orthorhombic RuMo5Nb6 (space group Immm) by MACE-MPA-0 (machine-learned potential) => bulk modulus 259 GPa
MoGeSi (space group P4/mmm), (110) surface, 6.9 Å film by r2SCAN meta-GGA => density of states within about 0.2 eV of the Fermi level 0.699 states/eV per atom
tetragonal PdPtSc2 (space group P4/mmm) by optB88-vdW => density of states within about 0.4 eV of the Fermi level 0.691 states/eV per atom
orthorhombic Al7CuNiPt3 (space group Amm2), neutral vacancy on the Al sublattice (V_Al) (site 2 of 5), 24 atoms per supercell, pure elements as reference by optB88-vdW (remark: doubtful: it includes the strain energy of another functional's geometry) => formation energy 2.18 eV
monoclinic Ta2MnS6 (space group C2/m) by SOGGA => net magnetic moment 0.13 μB/atom
tetragonal Zn4AgAu5(1 1 0) surface (space group P4/mmm), 8.6-Å-thick slab by N12 (remark: doubtful: it includes the strain energy of another functional's geometry) => surface energy 0.95 J/m2
KNO2 (space group P21/c), (001) surface, 13.4 Å film by HSE06 hybrid DFT => ionization energy 6.16 eV
wurtzite MgTe by r2SCAN50 => calculated widest gap near the Fermi level 5.697 eV, calculated gap between filled and empty levels 5.697 eV; vs experiment: band gap = 3.49 eV (β, wurtzite, direct)